Computed values

* LuInV2O8 [I-4]: HSE calculated band gap 3.68 eV
* trigonal Hf2 Se2 Te4 Zr1 [No. 156], +0.8% [11$\bar{2}$0] uniaxial strain: r²SCAN+D3(BJ) mean atomic volume 29.2 Å3/atom
* MgHg3S2Se2 [R3m], on the lattice of MgCd3S2Se2: MACE-MPA-0 (machine-learned potential) lowest zone-center optical phonon frequency (negative if imaginary) 15.09 cm^-1
* Na2MgGeTe4 [I-42m]: GGA-PBEsol bulk modulus B$_0$ 24 GPa
* tetragonal Ca1 Cu2 S4 Si1 [No. 121]: GGA-PBEsol (remark: without LO-TO splitting) highest-frequency Γ mode without LO–TO splitting 511 cm^-1
* orthorhombic La1 Ni1 O3 [No. 74], +0.75% shear deformation between [010] and [001]: GGA-PBEsol calculated band gap 0.00 eV [experiment: unstrained La1 Ni1 O3 (phase not stated): band gap 0 eV (metallic, no gap)]
* monoclinic Li2 Mg1 Se4 Sn1 [No. 10]: HSE calculated band gap 0.62 eV [experiment: Li2 Mg1 Se4 Sn1 (orthorhombic): band gap 2.62 eV]
* tetragonal H4 K1 Pt2 Rb3 [No. 115], -2.4% strain along [100], no Poisson relaxation: ωB97X calculated band gap 6.84 eV
* Ca4GeSe5 [I4]: vdW-DF2 formation energy -1.78 eV per atom
* triclinic Br3 Cl1 I4 Sr4 [No. 1]: DD-RSH-CAM calculated band gap 6.46 eV
* Ir2PdGa3 [P4/mmm]: SCAN (remark: doubtful: it includes the strain energy of another functional's geometry) formation energy -0.46 eV per atom
* Au3In [Pmm2]: GGA-PBEsol near-Fermi-level density of states (DOS, window half-width ≈ 0.2 eV) 0.281 states/eV per atom, ⟨v$_F$⟩ 11.52 10⁵ m/s, Drude plasma energy ħω_p averaged over directions 7.541 eV, directionally averaged resistivity–mean free path product 10.67 10⁻¹⁶ Ω m²
* rhombohedral Al1 In1 Mg1 O4 [No. 160], +1% [0001] uniaxial strain: HSE calculated minimum direct band gap 4.497 eV
* RbScTe2 [P63/mmc]: GGA-PBEsol (remark: without LO-TO splitting) highest-frequency Γ mode without LO–TO splitting 243 cm^-1
* trigonal Al2 As1 In4 Sb5 [No. 156]: PET-MAD-S 1.6 (machine-learned potential) (remark: without LO-TO splitting) highest-frequency Γ mode without LO–TO splitting 312 cm^-1
* tetragonal Al1 Sc2 Zn1 [No. 123], +2% (110) biaxial strain: HSEsol mean atomic volume 19.1 Å3/atom
* trigonal Cd1 F6 Rb1 Sb1 [No. 149]: GGA-PBEsol arithmetic mean of the Voigt and Reuss shear moduli 5.45 GPa, polycrystalline Young's modulus (Hill) 15.19 GPa, second-order elastic constant C$_{11}$ 44.85 GPa, second-order elastic constant C$_{12}$ 39.32 GPa, second-order elastic constant C$_{13}$ 16.27 GPa
* Mg2CdZnO4 [Cm]: r²SCAN formation energy -2.11 eV per atom
* orthorhombic Ir3 Ru1 [No. 47]: WC (remark: doubtful: it includes the strain energy of another functional's geometry) energy relative to the I4/mmm phase 7.54 meV/atom
* rhombohedral Br1 Cl2 Rb1 [No. 166]: HISS calculated band gap 4.41 eV
* Pb4CdS5 [I4/m]: N12-SX calculated minimum direct band gap 1.667 eV
* rhombohedral Mg1 Pb3 Se2 Te2 [No. 160], +1% (10$\bar{1}$0) biaxial strain: GGA-PBEsol (remark: without LO-TO splitting) highest-frequency Γ mode without LO–TO splitting 209 cm^-1
* VAu [P4/mmm]: HSE12s calculated band gap 0.00 eV
* tetragonal H4 Mg2 Pd1 [No. 139]: PET-MAD-S 1.6 (machine-learned potential) arithmetic mean of the Voigt and Reuss shear moduli 47.16 GPa, polycrystalline Young's modulus (Hill) 116.0 GPa, second-order elastic constant C$_{11}$ 131.6 GPa, second-order elastic constant C$_{12}$ 62.65 GPa, second-order elastic constant C$_{13}$ 17.89 GPa, second-order elastic constant C$_{33}$ 184.5 GPa